Computed values

- CaLa₂SnO₆ in R3, (0001) surface: r²SCAN (remark: may be polar) surface energy per unit area 1.08 J/m2
- GdCd₃ in P6₃/mmc, (101̄0) surface: r²SCAN surface energy per unit area 0.77 J/m2
- LaNiAsH in P4/nmm, (1 1 2) surface, spin-restricted: r²SCAN surface energy per unit area 1.00 J/m2
- Sr₃Al₂As₄ in C2/c, (1 0 1) surface: r²SCAN surface energy per unit area 0.54 J/m2